Simulation summary

* C10H24N2O2 (space group P21): r²SCAN+rVV10 hole mass (along b) 12 m_e
* Li2CaTa2O7 (space group I4/mmm): DFT (r2SCAN) hole mass (in the ab plane) 2.3 m_e, hole mass (along c) 5.5 m_e
* C9H11Br2NO2 (space group P-1): r²SCAN+rVV10 hole mass (at 15° from c) 6.9 m_e, hole mass (at 8° from a) 12 m_e
* K2CePuO4 (space group P2/m): r²SCAN+U hole mass (along a) 8.2 m_e, hole mass (along b) 18 m_e
* FeClF6 (space group P21): r²SCAN+U+rVV10 hole mass (along b) 7.7 m_e, hole mass (at 4° from a) 21 m_e
* Fe15Ge8O36 (space group P-1): r²SCAN+U hole mass (along b) 25 m_e
* C15H15NO3 (space group P21): r²SCAN+rVV10 hole mass (along b) 8.2 m_e, hole mass (at 2° from the normal to the bc plane) 26 m_e
* MnNbF6 (space group P-1): r²SCAN+U hole mass (at 13° from c) 15 m_e, hole mass (at 37° from the normal to the ac plane) 23 m_e
* NaIn2TiBr6 (space group P-1): r²SCAN+U+rVV10 hole mass (at 2° from a) 1.6 m_e, hole mass (at 23° from [01−1]) 10 m_e, hole mass (at 12° from the normal to the ac plane) 24 m_e
* C14H18Cl2N6O6 (space group P-1): r²SCAN+rVV10 hole mass (along [101]) 2.7 m_e, hole mass (at 25° from the normal to the bc plane) 3.9 m_e, hole mass (normal to the ac plane) 46 m_e
* LiAgPuF6 (space group P-31c): DFT (r2SCAN) hole mass (in the ab plane) 21 m_e, hole mass (along c) 9.7 m_e
* C12H20Si2 (space group C2221): r²SCAN+rVV10 hole mass (along b) 6.3 m_e, hole mass (along c) 17 m_e, hole mass (along a) 19 m_e
* BaHgSbH (space group P3m1): r²SCAN+rVV10 hole mass (in the ab plane) 0.16 m_e, hole mass (along c) 1.0 m_e
* Ba3CeTh2P6 (space group C2/m): r²SCAN+rVV10 hole mass (at 2° from a) 0.75 m_e, hole mass (along b) 0.78 m_e, hole mass (at 2° from the normal to the ab plane) 1.1 m_e
* AsOBr (space group C2): r²SCAN+rVV10 hole mass (along [10−1]) 0.56 m_e, hole mass (along b) 1.3 m_e, hole mass (at 26° from the normal to the ab plane) 8.7 m_e
* Na3Tm2BiS6 (space group C2/m): DFT (r2SCAN) hole mass (along a) 0.93 m_e, hole mass (along b) 1.2 m_e, hole mass (normal to the ab plane) 7.3 m_e